Al substituting for Hg (site 2 of 2) in Hg3ZnSe4 in I-42m (1 in 12) was studied in GAM, where its substitution energy equals -0.16 eV.

A Zr atom occupying a Ti lattice site in Ti2NbVO8 in Immm, No. 71 (site fraction 1/8) was studied in r²SCAN, where its substitution energy equals -0.84 eV.